## Si(100)-(2×1), with one H on each dimer atom, reaction Si-H* + Mo(MeCp)(CO)2(NO) → Si-Mo(CO)2(NO)* + MeCpH (Mo(MeCp)(CO)2(NO) = dicarbonyl(methylcyclopentadienyl)(nitrosyl)molybdenum), 1.18 nm² cell
HSE06-D3(BJ)//r²SCAN+rVV10 results
remark: r2SCAN+rVV10 missed its lab check on barriers
activation barrier (from the adsorbed state): 2.08 eV
transition-state energy (relative to the separated reactants): 1.38 eV

## gaseous FeOF2, name: difluorooxoiron
ωB97M-V//ωB97X-D3(BJ) results
remark: not checked against measurements; spin-contaminated
vertical ionization energy: 11.92 eV
anion vertical detachment energy: 4.12 eV

## the gas-phase dissociative electron attachment e⁻ + ZrF4(OH2) → ZrF4⁻ + H2O
PBE0-D3(BJ)//ωB97X-D3(BJ) results
remark: not checked against measurements
thermochemical threshold energy at 0 K: 0.09 eV

## the reaction Al(CH3)2Cl2* + Cu* → Al(CH3)Cl2* + Cu(CH3)* on Al-terminated θ-CuAl2(001)
optB88-vdW//rev-vdW-DF2 results
remark: the same calculation in rev-vdW-DF2 missed its lab check; the surface itself rearranges
activation barrier from the separately adsorbed reactants: 1.02 eV

## TaC(001)/m-HfO2(001)/TaC(001) MIM structure, Ta atom (bonded to 5 C at 2.16 to 2.29 Å and 1 Hf at 3.08 Å; in the electrode's outer plane) in a stack
r²SCAN ΔSCF results
remark: atoms' shifts narrowly missed their lab check; one small model of the interface
difference of the Ta 4f binding energy from that of gaseous TaF5 (the solid's counted from the Fermi level, and the gas's from the vacuum level): -12.37 eV
core-level Ta 4f binding-energy shift (relative to the mean line inside the electrode): -0.39 eV

## gas-phase dissociative ionization e⁻ + AlMe(iPr) → AlMe + iPr⁺ + 2 e⁻
r²SCAN-D4//ωB97X-D3(BJ) results
remark: not checked against measurements
thermochemical threshold energy at 0 K: 8.91 eV

## free-standing HfO2 slab (parent phase: polar orthorhombic Pca21, orientation: (111), cation layers: 5), polar axis ∥ c, biaxial strain ε = +1.5%, 1 × (OH⁻ on the +P face, H⁺ on the −P face) added per 46 Å² surface cell
PBEsol on r²SCAN+rVV10 geometries results
remark: not checked against measurements
surface energy (mean of both faces, relative to the equally strained crystal and free H2O at 0 K): 1.1 J/m²
energy relative to the bulk monoclinic (P21/c) phase without strain and free H2O at 0 K: 388.5 meV per cation
energy of the equally strained crystal that it was cut from relative to the bulk monoclinic (P21/c) phase without strain: 76.9 meV per cation
energy change from the bare film (per pair of charges put on the faces, taking up H2O, negative if favorable): -2.155 eV

## amorphous In2O3 (a-In2O3), In atom (bonded to 6 O; 2.67 Å from the defect) at interstitial H (charge +1; as a hydroxyl; nearest metals In at 2.5 Å, In at 2.6 Å, In at 2.7 Å, In at 2.8 Å and In at 3.0 Å)
r2SCAN results
remark: such values missed their lab check, which had only other elements; a learned potential made the glass; the sign means little, as η is near 1
quadrupole coupling C_Q of ¹¹⁵In: -158 MHz
field-gradient asymmetry η: 0.90

## baddeleyite (zirconium(IV) oxide), Li(Zr)
r²SCAN with HSE06 band edges results
remark: a charge may not be stable; the host's gap may be too narrow; the carriers probably lie mostly on the host's atoms
transition level above valence band (+1/0): 1.38 eV
transition level below conduction band (+1/0): 3.83 eV
transition level above valence band (0/-1): 1.47 eV
transition level below conduction band (0/-1): 3.73 eV

## H-covered Si0.75Ge0.25(001)-2×1, strained to the lattice of Si (−1.0%), reaction SiCl2(g) + H* → SiHCl2* (insertion in a surface bond) at a surface Si atom, 2.36 nm² cell
transition-state theory on RPBE//r²SCAN+rVV10 results
remark: not checked against measurements; one random arrangement of the alloy
log10 of the rate of crossing the barrier in s⁻¹ (from the gas at 1 Torr, per free site, 400 °C): -4.6
log10 of the rate of crossing the barrier in s⁻¹ (from the gas at 1 Torr, per free site, 600 °C): -3.2
log10 of the rate of crossing the barrier in s⁻¹ (from the gas at 1 Torr, per free site, 800 °C): -2.2
log10 of the rate of crossing the barrier in s⁻¹ (from the gas at 1 Torr, per free site, 1000 °C): -1.6

## amorphous ZrO2 sandwiched between two Pt(111) electrodes, Zr atom (bonded to 7 O at 2.06 to 2.40 Å; 4.8 Å into the amorphous ZrO2 from the electrode's outer plane) in a stack
r²SCAN ΔSCF results
remark: atoms' shifts narrowly missed their lab check; one small model of the interface; the oxide's binding energies are probably too high
difference of the Zr 3d binding energy from that of gaseous ZrF4 (the solid's counted from the Fermi level, and the gas's from the vacuum level): -9.63 eV

## IM2 (aqueous Ge–Si cleavage by HF2⁻, GeH(SiH3)F-SiH3 cluster model of SiGe), 3 further explicit waters, etchant at 1 mol/L, associative path; at this point: with the bond broken and a new group on the center
B3LYP-D4/C-PCM results
Ge-Si distance (bond to the leaving group): 3.736 Å